First-principles data

1. rhombohedral barium titanium oxide, silver-on-titanium substitution: DD-RSH-CAM luminescence band width at 300 K for capture of an electron by the defect with charge -2 0.74 eV